{"compound": "Heusler CuAuZn2", "system": "r2SCAN structure", "method": "r²SCAN", "remark": "the lattice has imaginary phonons at 295 K in one or more functionals", "average Fermi velocity [×10⁵ m/s]": 14.5}